Computed values

When CaHfN2 in P4/nmm is calculated with GGA-PBEsol (remark: doubtful: two programs disagree under PBEsol), the birefringence n∥ − n⊥ relative to the optic axis is -0.013.
We ran PBEsol+DMFT on LiSr2CuO4 in P4/mmm and found that its largest local d moment surviving at long times in the paramagnet is 0.017 Bohr magnetons and its largest unscreened (instantaneous) d-shell local moment is 0.805 Bohr magnetons.